First-principles data

Formula  Space group  System  Functional  Remark  A_iso(¹⁷⁷Hf) [MHz]  ¹⁷⁷Hf dipolar HFC A_dip (A∥ = A_iso + 2A_dip) [MHz]
monoclinic HfO2  P21/c  La on Hf's site next to W on Hf's site, charge -2, spin 3/2, about C1 symmetry, nucleus: Hf with 7 O at 2.04 to 2.23 Å, 3.35 Å from the atom with the most spin  PBEsol on HSE06 geometries  hardly checked against measurements for such a metal; the isotropic part lacks core polarization  6.27  -0.12